First-principles data

amorphous InGaZnO4 of low density (4.75 g/cm³), O atom (bonded to 2 In, 1 Ga and 1 Zn; 2.83 Å from the defect) at interstitial H (charge +1; as a hydroxyl; nearest metals Zn at 2.5 Å, In at 2.6 Å, Ga at 2.6 Å, Zn at 2.6 Å and Zn at 2.8 Å) by HSE06 on r2SCAN geometries (remark: such values missed their lab check; a learned potential made the glass; includes a lasting rearrangement of the glass) => ¹⁷O C_Q 3.34 MHz